First-principles data

r2SCAN+rVV10 with HSE06 band edges gives a film of YGa$_2$(11-20) on hexagonal CdSe(10-10) (remark: this method failed a lab check: a barrier's change between two metals on one substrate) an electron barrier of 0.0890 eV and a hole barrier of 1.37 eV.
r2SCAN+rVV10 with HSE06 band edges predicts that Pm-3m K3OI(110) on Pnma Ca3AsN(100) has a valence offset (film less substrate) of -1.57 eV and a conduction offset (film less substrate) of -0.841 eV.
r2SCAN+rVV10 gives Au(111) grown on TiS$_3$(001), coincidence cell 2 (remark: this method failed a lab check: work of separation) a work of separation of 0.633 J/m².
r2SCAN+rVV10 with HSE06 band edges predicts that a film of SmRh(111) on YOF(0001) (remark: this method failed a lab check: a barrier's change between two metals on one substrate; 4f levels left out) has an electron barrier of 2.01 eV and a hole barrier of 4.65 eV.
r2SCAN+rVV10 with HSE06 band edges predicts that a monoclinic ZrO$_2$(111)/PrOI(001) heterostructure (remark: 4f levels left out) has a valence offset (film less substrate) of -0.739 eV and a conduction offset (film less substrate) of 0.142 eV.
Experimentally, the interface of Al2O3 with Ga2O3 has a valence band offset of 0.86 eV (Al2O3's edge is the higher, single crystal, Al2O3 by PVD, XPS Kraut method) and a conduction band offset of 3.16 eV (Al2O3's edge is the higher, sputtered Al2O3, type II, XPS and REELS gaps). r2SCAN+rVV10 with HSE06 band edges predicts that a monoclinic Ga$_2$O$_3$(100)/monoclinic Al$_2$O$_3$(100) heterostructure has a valence offset (film less substrate) of -0.555 eV and a conduction offset (film less substrate) of -3.03 eV.
r2SCAN+rVV10 gives ZrS$_2$(0001) grown on CaMg$_2$Bi$_2$(0001), coincidence cell 2 a work of separation of 0.624 J/m², a shortest distance across of 2.53 Å and an interface dipole of 1.64 eV.
r2SCAN+rVV10 with HSE06 band edges gives a K$_2$Se$_3$(010)/BaO$_2$(001) heterostructure a valence offset (film less substrate) of 1.10 eV and a conduction offset (film less substrate) of -1.27 eV.